InGaB2As4 (P1), (010) surface, 3.7 Å film by r2SCAN => E_surf 0.46 J/m^2
ZrNbSe₂Te₂ (P2/m, monoclinic), neutral vacancy on the selenium sublattice (V_Se), 24-atom cell by SOGGA => density of states within about 0.4 eV of the Fermi energy 0.490 states/eV per atom
CrCo₃ (Pm3̄m, cubic) by PET-OMat-S (machine-learned potential) => average volume per atom 10.7 Å3/atom
HfTi₂ZrO₈ (I4̄, tetragonal) by PBEsol => average volume per atom 10.5 Å3/atom
CaPt₂ZnSi (P4/nmm, tetragonal), neutral vacancy on the zinc sublattice (V_Zn), 30-atom cell, from the pure elements by PET-OMAD-S (machine-learned potential) => formation energy 1.43 eV
marcasite-type NiSe₂, (100)-oriented surface, 12.1 Å film by HISS+SOC (remark: doubtful: it includes the strain energy of another functional's geometry) => E_surf 0.69 J/m^2
Ga₄SnSb₂Te (I4̄2m, tetragonal), tellurium-site phosphorus (P_Te), 1 in 4 by r2SCAN+D3(BJ)+SOC (remark: doubtful: it includes the strain energy of another functional's geometry) => substitutional energy 0.25 eV
La2PdCuGe2 (P-6m2), (11-20) surface, 8.6 Å film by HSE06 => calculated band gap 0.00 eV